DFT results

| Formula | System | Functional | Remark | Removal energy at the easiest site found, with any ligands taken from the surface [eV] |
|---|---|---|---|---|
| Ge(110), with one H on each top Ge atom, after replacing 4.4 H per nm² by Cl | removal of one surface atom as GeCl(g), 1.36 nm² cell | RPBE//r2SCAN+rVV10 | not checked against measurements; an upper bound | 2.79 |
| initially clean Si(111)-(2×2) adatom–rest-atom surface after adsorption of 3.9 Br atoms per nm² | removal of one surface atom as SiBr2(g), 1.53 nm² supercell | r2SCAN+rVV10 | not checked against measurements; an upper bound | 4.26 |
| O-exchanged, initially bare ZrN(100) (7.2 N nm⁻² replaced) | removal of one surface atom as ZrO2(g), 0.84 nm² supercell | r2SCAN+rVV10 | not checked against measurements; an upper bound | 8.59 |
| β-Si3N4(0001) with 6.0 OH and 6.0 NH per nm², after adsorbing 2.7 HF per nm² | removal of one surface atom as NH3(g), 1.50 nm² cell | rev-vdW-DF2//r2SCAN+rVV10 | not checked against measurements; a rebuilt layer, which a real surface needn't reach; an upper bound; the starting surface has a lower form | 0.57 |
| initially bare Rh(111), after adsorbing 12.1 F per nm² | removal of one surface atom as RhF3(g), 0.75 nm² cell | RPBE//r2SCAN+rVV10 | not checked against measurements; a rebuilt layer, which a real surface needn't reach; an upper bound; r2SCAN+rVV10's magnetism here may be an artefact | 1.14 |
| C54-type TiSi2(001), clean and reconstructed, after O adsorption at 3.8 nm⁻² | removal of one surface atom as SiO(g), 1.57 nm² supercell | rev-vdW-DF2//r2SCAN+rVV10 | not checked against measurements; a rebuilt layer, which a real surface needn't reach; an upper bound | 3.49 |
| hydroxyl-covered β-Ga2O3(010) (terminal OH: 5.8/nm², bridging OH: 5.8/nm²) after an uptake of 5.8 HF/nm² | removal of one surface atom as H2O(g), 1.37 nm² supercell | rev-vdW-DF2//r2SCAN+rVV10 | not checked against measurements; an upper bound; the starting surface has a lower form | 0.89 |
| (11-20) face of 4H-SiC, initially bare, after uptake of 7.5 O per square nanometre | removal of one surface atom as CO2(g), 1.07 nm² supercell | RPBE//r2SCAN+rVV10 | not checked against measurements; a rebuilt layer, which a real surface needn't reach; an upper bound | 3.43 |
| bare tetragonal SrTiO3(001), TiO2-ended, after 5.0 O per nm² were each replaced by 2 Cl | removal of one surface atom as SrCl2(g), 1.21 nm² supercell | RPBE//r2SCAN+rVV10 | not checked against measurements; a rebuilt layer, which a real surface needn't reach; an upper bound | 3.12 |
| Si0.5Ge0.5(100) p(2×2) buckled-dimer surface with 0.8 O atoms nm⁻² adsorbed on the initially clean surface | removal of one surface atom as GeO(g), 1.23 nm² supercell | HSE06//r2SCAN+rVV10 | not checked against measurements; a rebuilt layer, which a real surface needn't reach; an upper bound; one random arrangement of the alloy | 4.74 |
| initially bare GaAs(110), after adsorbing 4.4 H per nm² | removal of one surface atom as AsH3(g), 1.35 nm² cell | HSE06//r2SCAN+rVV10 | not checked against measurements; an upper bound | 2.45 |
| bixbyite-type In2O3(111) with 5.1 HBr per nm² adsorbed on the clean surface | removal of one surface atom as H2O(g), 1.78 nm² supercell | rev-vdW-DF2//r2SCAN+rVV10 | not checked against measurements; a rebuilt layer, which a real surface needn't reach; an upper bound | 1.17 |
| GaN(0001) with 0.75 ML F (relative to top-layer Ga) and 3.8 HF nm⁻² adsorbed | removal of one surface atom as NH3(g), 1.05 nm² supercell | r2SCAN+rVV10 | not checked against measurements; a rebuilt layer, which a real surface needn't reach; an upper bound; the polar slab has an unscreened field | 2.17 |
| rearranged OH-terminated amorphous InGaZnO4 after adsorption of 6.9 HCl/nm² | removal of one surface atom as InCl3(g), 1.16 nm² supercell | r2SCAN+rVV10 | not checked against measurements; a rebuilt layer, which a real surface needn't reach; an upper bound; one patch of a glass that a learned potential made | 3.74 |
| diamond(111), with one H on each top C atom, after adsorbing 2.3 O per nm² | removal of one surface atom as C(g), 0.88 nm² supercell | RPBE//r2SCAN+rVV10 | not checked against measurements; an upper bound | 10.96 |
| initially bare Ru(10-10), after adsorbing 6.5 F per nm² | removal of one surface atom as Ru(g), 0.92 nm² cell | r2SCAN+rVV10 | not checked against measurements; an upper bound; its electronic state is in doubt; r2SCAN+rVV10's magnetism here may be an artefact | 7.54 |